Simulation summary

Ru2Pt (P-6m2) by GGA-PBEsol => average volume per atom 13.9 Å^3/atom
Nb3Al5 (Fmm2) by HSE06 hybrid DFT => computed band-gap energy 0.00 eV
ZrSn3SSe7 (P3m1) by optB88-vdW => modulus of rigidity (Hill average) 18.70 GPa, E_Hill 46.98 GPa, elastic constant C11 101.5 GPa, elastic constant C12 26.31 GPa, elastic constant C13 14.52 GPa
ZrMoNbN3 (P3m1) by MACE-MPA-0 (machine-learned potential) => heat of formation -0.93 eV/atom
Ti4IrRh (P4/mmm) by vdW-DF2 => density of states N(E) averaged over approximately EF ± 0.2 eV 0.496 states/eV per atom
SrMn2Sb2 (P-3m1) by HSE12s (remark: not the ground state; doubtful: it relaxed to a cell whose proportions differ from the given one's by over 8%) => average volume per atom 30.0 Å^3/atom
Sn5Se6 (C2/m) by r2SCAN meta-GGA => density of states N(E) averaged over approximately EF ± 0.4 eV 0.381 states/eV per atom
BeInAlSe3S (P1) by HSE06 hybrid DFT => computed band-gap energy 2.67 eV